According to DFT-PBEsol, the ledge along [011] on the (100)-oriented surface of Cu in Fm-3m (unreconstructed, one layer high) (remark: the same calculation in r2SCAN+rVV10 missed its lab check) has a line energy of an isolated step (extrapolated from terraces 3.8 to 13.9 Å wide) of 63.7 meV/Å.